Simulation summary

When V4N3 in I4/mmm is calculated with r2SCAN+SOC, the formation energy is -1.14 eV/atom.

We ran DFT-LDA on BaIrLa in No. 156 and found that its calculated band gap is 0.00 eV.

We ran GGA-PBEsol on LaBi4AgS8 in R3m (on the lattice of LaIn4AgS8) and found that its lowest optical phonon at the zone centre (negative if imaginary) is -36.64 cm⁻¹.

When ordered Ba0.5Sr0.5Al2O4 in No. 1 is calculated with DFT-LDA, the volume is 13.9 Å³/atom.